According to G0W0@ωB97X-D3(BJ)//ωB97X-D3(BJ), gaseous IrCp2 (name: bis(cyclopentadienyl)iridium) (remark: not checked against measurements) has a BE of occupied level 13 (levels counted from the highest, degeneracies grouped) of 12.8 eV, a BE of occupied level 14 (levels counted from the highest, degeneracies grouped) of 13.0 eV, a BE of occupied level 15 (levels counted from the highest, degeneracies grouped) of 13.7 eV, a BE of occupied level 16 (levels counted from the highest, degeneracies grouped) of 13.9 eV, a BE of occupied level 17 (levels counted from the highest, degeneracies grouped) of 14.1 eV and a BE of occupied level 18 (levels counted from the highest, degeneracies grouped) of 17.5 eV.